Computed values

Task: estimate the DFT-LDA result for IrGaGe [F-43m].
Answer: ΔH_f -0.30 eV per atom

Q: What does r2SCAN meta-GGA give for tetragonal RuAl₅ [#123]?
A: The density of electronic states g(E) within roughly 0.2 eV on either side of the Fermi level is 0.273 states/eV per atom, the direction-averaged Drude plasma frequency is 6.375 eV, the basal-plane Drude plasma energy ħω_p is 6.888 eV, the intraband plasma energy for polarisation parallel to the c axis is 5.197 eV, the mean ρ_0 × λ over crystal directions is 12.43 10⁻¹⁶ Ω m² and the basal-plane ρλ is 11.10 10⁻¹⁶ Ω m².

Task: estimate the GGA-PBEsol result for tetragonal Na₂GeN₂ [#139] (+0.75% biaxial strain parallel to (100)).
Answer: computed bandgap energy 0.38 eV

Task: estimate the SevenNet-l3i5 (machine-learned potential) result for 15R-carborundum [#160] (+1.6% strain applied along the [112̄0] axis) (remark: without LO-TO splitting).
Answer: highest optical phonon frequency at Γ 893 cm⁻¹
In the lab, unstrained SiC (15R, R3m) shows a highest zone-centre phonon of 965 cm⁻¹ (Raman).

Q: What does MACE-MPA-0 (machine-learned potential) give for rhombohedral HgPb₃Se₃Te [#160] (remark: without LO-TO splitting)?
A: The highest optical phonon frequency at Γ is 147 cm⁻¹.

Task: estimate the PET-MAD-S 1.6 (machine-learned potential) result for trigonal SrMgAg₂In₂ [#164] ([11̄00]–[0001] shear strain: +4.5%).
Answer: strain energy per atom 2.001 meV/atom and tangential stress 0.577 GPa

Task: estimate the r²SCAN+D3(BJ) result for orthorhombic Cu₂SnGeO₆ [#25] (remark: not the ground state; without LO-TO splitting).
Answer: highest optical phonon frequency at Γ 795 cm⁻¹

Q: What does r²SCAN+D3(BJ)-ATM give for Ca3MgRh4N4 [I4/mmm]?
A: The density of electronic states g(E) within roughly 0.4 eV on either side of the Fermi level is 0.459 states/eV per atom and the energy of mixing ΔE_mix (reference states: CaRhN and MgRhN, both in space group P4/mmm) is 44.30 meV/atom.